We ran r2SCAN+U on Mn2VO5 (space group Pnma) and found that its E_f is -2.20 eV/atom. We ran HSE on Sm3TmO6 (space group Ia-3, cubic) and found that its mean atomic volume is 15.7 Å³ per atom. When CaCu5-type SrPt5 is calculated with r²SCAN, the shear modulus G is 75 GPa and the E-modulus is 197 GPa. We ran r2SCAN, with a core hole on ZrSnO4 (space group Cmmm, orthorhombic) (element: O) and found that its mean O 1s core-level binding energy from core-hole calculations is 528.26 eV and its largest O 1s core-level shift between any two sites is 0.01 eV.